First-principles data

compound & case & functional & remark & result \\
\hline
reaction CHCHC* + O* → CCHC* + OH* on the Ru(0001) surface & - & rev-vdW-DF2 & not checked against measurements & reaction energy for separately adsorbed reactants and products 0.82 eV \\
reaction Mo(CH2CHCH2)Cp(CO)2* + O* → Mo(CH2CHCH)Cp(CO)2* + OH* on Mo(110) & - & r2SCAN+rVV10//rev-vdW-DF2 & this method puts whole depositions too far uphill & reaction energy for separately adsorbed reactants and products 0.00 eV \\
hydroxylated ($\bar{1}$11) surface of monoclinic ZrO$_2$, with 4.5 bridging OH groups per nm² & reaction MoCl5 → MoCl4* + Cl*, 1.33 nm² cell & ωB97M-V//r2SCAN+rVV10 & not checked against measurements; other bonds change too & energy change of reaction from isolated reactants to adsorbed products -4.02 eV \\
amorphous Ta$_2$O$_5$ surface with an OH density of 4.7 nm⁻² & reaction O-H* + Hf(NMe2)4 → O-Hf(NMe2)3* + HNMe2 (Hf(NMe2)4 = tetrakis(dimethylamido)hafnium) at a full inhibitor layer of acetic acid (bound by AcOH + OH* → C2H3O2* + H2O; 3.9 per nm²), less one molecule per cell,, 1.27 nm² cell & optB88-vdW//r2SCAN+rVV10 & not checked against measurements; one patch of a glass that a learned potential made; the slab has a lower form & energy change of reaction from isolated reactants to adsorbed products -2.55 eV \\
the reaction cyclo[C(CH3)CH2CH2CHCH]* → MeCpH* + H* on Si-terminated PtSi(011) (axes b < a < c) & MeCpH: 1-methylcyclopentadiene & optB88-vdW//rev-vdW-DF2 & not checked against measurements & reaction energy for separately adsorbed reactants and products -0.42 eV \\
the reaction WF3* → WF2* + F* on W(110) & - & rev-vdW-DF2 & this method puts whole depositions too far uphill & reaction energy for separately adsorbed reactants and products -0.03 eV \\
BN_ads → B_ads + N_ads on NiSi(111), Ni/Si-terminated & - & rev-vdW-DF2 & not checked against measurements & reaction energy for separately adsorbed reactants and products 0.40 eV \\
vitreous MgSiO$_3$ & reaction Mg-O + HF → Mg-F + H-O of one molecule with one Mg-O bond, mean over 3 typical bonds & PBE0-D3(BJ) on r2SCAN+rVV10 geometries & the same calculation in r2SCAN+rVV10 missed its lab check on reaction energies; a learned potential made the glass; the search is unsure in glasses with a metal; many such bonds gave no path; at some sites the attacked bond doesn't fully break & ΔE$_{rxn}$ (vs. free molecule + empty glass, negative = favourable) -0.22 eV \\